{"compound": "amorphous SiO2 with a surface Si-CH3 density of 4.1 nm⁻²", "system": "N atom (in a molecule with no bond to the surface; bonded to 2 C and Zr; one of 4 alike) of intact adsorbed Zr(NMe2)4, surface concentration Γ = 0.69 nm⁻²", "method": "r2SCAN on r2SCAN+rVV10 geometries", "remark": "one small patch, and a learned potential made the glass", "Bader charge on N in the ground state [e]": -1.31, "Bader charge on N in the core-hole state, including the charge of the hole [e]": -1.21, "change in adsorbate Bader electron population from the ground state to the core-hole state (overestimates electron transfer)": 0.04, "full span of initial-state N 1s XPS shifts within the set of like atoms (highest − lowest) [eV]": 0.20}
{"compound": "β-Si3N4(0001) (6.0 NH2/nm², 6.0 NH/nm²)", "system": "surface N atom (bonded to 2 H and Si, and to Hf of the adsorbate; donating an H bond to N; 0.1 Å below the adsorbate-free surface's top heavy atom; one of 3 alike) beside the adsorbed product of the step Hf-N-H* + SiH2Cl2 → Hf-N-SiH2Cl* + HCl (earlier: HfCl4 binds at N-H and loses Cl as HCl, then NH3 replaces the grafted group's Cl with NH2, releasing HCl (three times)), surface concentration Γ = 0.67 nm⁻²", "method": "r2SCAN on r2SCAN+rVV10 geometries", "remark": "the product may have lower forms", "Bader charge on N in the ground state [e]": -1.62, "Bader charge on N in the core-hole state, including the charge of the hole [e]": -1.46, "full span of initial-state N 1s XPS shifts within the set of like atoms (highest − lowest) [eV]": 0.33}
{"compound": "bare TiN (100) substrate", "system": "surface N atom (bonded to 5 Ti, and to Hf of the adsorbate; 0.2 Å above the adsorbate-free surface's top heavy atom) beside the adsorbed product of the step Hf(NEtMe)4 → Hf(NEtMe)3* + NEtMe*, surface concentration Γ = 0.86 nm⁻²", "method": "r2SCAN on r2SCAN+rVV10 geometries", "remark": "the product may have lower forms", "Bader charge on N in the ground state [e]": -1.88}
{"compound": "AlN", "system": "O_N-Va_N complex, charge -2, atom: N with 4 Al at 1.83 to 1.91 Å, 3.2 Å from the defect", "method": "r²SCAN", "ground-state Bader charge of N [e]": -2.43, "Δq_Bader(N) relative to the pristine bulk [e]": -0.03}
{"compound": "wurtzite GaN", "space_group": "P63mc", "system": "vacancy of Ga next to a vacancy of N, charge 0", "method": "r²SCAN", "mean Bader charge per atom for 2 N atoms lying 2.5 Å from the defect center [e]": -1.57, "Q_N (Bader, single atom at r = 2.6 Å from the defect centre) [e]": -1.57, "mean Bader charge per atom for 3 Ga atoms lying 2.8 Å from the defect center [e]": 1.50, "Q_Ga (Bader, single atom at r = 3.0 Å from the defect centre) [e]": 1.62, "mean Bader charge per atom for 4 Ga atoms lying 3.3 Å from the defect center [e]": 1.62, "mean Bader charge per atom for 2 Ga atoms lying 3.7 Å from the defect center [e]": 1.62}